Simulation summary

Crystal & Symmetry & Functional & Result \\
\hline
Ti$_{2}$VMoSi$_{4}$ & Pmm2, no. 25 & PET-OMat-S (machine-learned potential) & shear modulus (Hill average) 65.03 GPa; Young's modulus (Hill average) 171.1 GPa; Poisson's ratio (Hill average) 0.316; longitudinal speed of sound in a polycrystal 6.898 km/s; transverse speed of sound in a polycrystal 3.580 km/s; elastic Debye temperature 489.0 K \\
B1 barium telluride & - & r²SCAN & shear modulus (Hill average) 18.01 GPa; Young's modulus (Hill average) 45.21 GPa; elastic constant C11 73.09 GPa; elastic constant C12 9.66 GPa; elastic constant C44 12.09 GPa; highest zone-centre vibration of the computed cell 100.7 cm⁻¹ \\
Ag$_{2}$TlGaSSe$_{3}$ & P1, no. 1 & PET-OMAD-S (machine-learned potential) & shear modulus (Hill average) 16.03 GPa; Young's modulus (Hill average) 43.71 GPa; Poisson's ratio (Hill average) 0.364; longitudinal speed of sound in a polycrystal 3.471 km/s; transverse speed of sound in a polycrystal 1.607 km/s; elastic Debye temperature 183.4 K \\
Au3Zn & P-6m2 & MACE-MPA-0 (machine-learned potential) & shear modulus (Hill average) 20.78 GPa; Young's modulus (Hill average) 58.86 GPa; elastic constant C11 128.2 GPa; elastic constant C12 102.9 GPa; elastic constant C13 106.2 GPa; elastic constant C33 187.9 GPa \\